Computed values

crystal  space group  theory  hyperbolic bandwidth [eV]  mean imaginary part of the interband dielectric function from 800 to 2500 nm
Ir2AgGa2  P4/mbm  r²SCAN  0.00  32
SrAu2GaGe  P4/nmm  r²SCAN  0.00  28
Y2Pt4Al3  Cmce  r²SCAN  0.00  40
LaRhSb2  P4/nmm  r2SCAN+rVV10  0.00  39
Ta4VMo5  P4/mmm  r²SCAN  0.00  31
La2IrPd3Ga4  P-4m2  r²SCAN  0.00  41
Ba3Pd2Pt7  R-3m  r²SCAN  0.00  34
Fe2CoZn  P4/mmm  r²SCAN  0.00  48
Ta2PdPt  Cmmm  r²SCAN  0.00  34
Mg3Ni4Ge4  Immm  r²SCAN  0.00  30
Y2IrPt3Al4  P-4m2  r²SCAN  0.00  34
CaLaNi2Ga4  Amm2  r²SCAN  0.00  34